crystal	space group	case	functional	remark	result
Ca8ClP5	I-4	-	r2SCAN	-	centroid of the Ca-projected phonon DOS 172 cm-1; centroid of the P-projected phonon DOS 220 cm-1; centroid of the Cl-projected phonon DOS 123 cm-1
alpha-AlO4P	-	free holes	r²SCAN with spin–orbit coupling	The holes are so heavy that they may hop rather than move in bands, which the calculation assumes	thermopower at 600 K for a doping level of 1e+18 cm⁻³ 842 μV/K; thermopower at 600 K for a doping level of 1e+19 cm⁻³ 643 μV/K; thermopower at 600 K for a doping level of 1e+20 cm⁻³ 445 μV/K; thermopower at 600 K for a doping level of 1e+21 cm⁻³ 248 μV/K
Ca3P4Sr2	P21/c	-	r2SCAN	-	maximum polar-mode LO frequency ω_LO 315 cm-1
Sr2ZnAsP	Cmc21	holes	r²SCAN with spin–orbit coupling	-	thermopower at 300 K for a doping level of 1e+18 cm⁻³ 404 μV/K; thermopower at 300 K for a doping level of 1e+19 cm⁻³ 216 μV/K; thermopower at 300 K for a doping level of 1e+20 cm⁻³ 86 μV/K; thermopower at 300 K for a doping level of 1e+21 cm⁻³ 41 μV/K
AsCoNi	Amm2	-	r2SCAN	-	heat of formation -0.1 eV per atom
cubic CsF3Pb	Pm-3m	conduction-band electrons	r²SCAN with spin–orbit coupling	-	maximum power factor divided by relaxation time at 300 K 2.5 ×10¹⁰ W/(m K² s); maximum power factor divided by relaxation time at 600 K 6.8 ×10¹⁰ W/(m K² s); maximum power factor divided by relaxation time at 900 K 12 ×10¹⁰ W/(m K² s)
Ag2S3SeSnSr	P1	-	r²SCAN+rVV10 and r²SCAN	-	average energy of the polar longitudinal-optic modes 21 meV
ordered Mg0.5Zn0.5Te	Pna21	absolute temperature 300 K	r²SCAN+rVV10	-	κ_ph ∥ a 9.1 W m-1 K-1; b-axis lattice thermal conductivity 9.3 W m-1 K-1; κ_ph ∥ c 11 W m-1 K-1
YPaS4	C2/m	-	r²SCAN+rVV10	-	per-axis rms displacement of Y atoms from equilibrium at 298 K 0.119 angstrom; per-axis rms displacement of Pa atoms from equilibrium at 298 K 0.101 angstrom; per-axis rms displacement of S atoms from equilibrium at 298 K 0.112 angstrom
CrN3Sr3	P63/m	-	HSE06 with spin–orbit coupling	-	thermoelectric power of the undoped crystal parallel to the a axis at 300 K -13 μV/K; thermoelectric power of the undoped crystal parallel to the a axis at 600 K -25 μV/K; thermoelectric power of the undoped crystal parallel to the a axis at 900 K -37 μV/K; thermoelectric power of the undoped crystal parallel to the c axis at 300 K -6 μV/K; thermoelectric power of the undoped crystal parallel to the c axis at 600 K -9 μV/K; thermoelectric power of the undoped crystal parallel to the c axis at 900 K -10 μV/K
Ba3Ge6N4O9	P3	-	r2SCAN	-	per-axis rms displacement of Ba atoms from equilibrium at 0 K 0.040 angstrom; per-axis rms displacement of Ge atoms from equilibrium at 0 K 0.036 angstrom; per-axis rms displacement of O atoms from equilibrium at 0 K 0.062 angstrom; per-axis rms displacement of N atoms from equilibrium at 0 K 0.058 angstrom
Cu2F5	C2/c	-	r2SCAN	-	phonon contribution to the Helmholtz free energy (T = 50 K) 52 meV per atom; phonon contribution to the Helmholtz free energy (T = 100 K) 51 meV per atom; phonon contribution to the Helmholtz free energy (T = 200 K) 40 meV per atom; phonon contribution to the Helmholtz free energy (T = 298 K) 21 meV per atom; phonon contribution to the Helmholtz free energy (T = 600 K) -77 meV per atom; phonon contribution to the Helmholtz free energy (T = 1000 K) -263 meV per atom